Calculated properties

PET-MAD-S 1.6 (machine-learned potential) predicts that LuNi2Si2 (I4/mmm) has a frequency of the lowest Γ-point optical mode (negative values denote imaginary frequencies) of 123.9 cm^-1.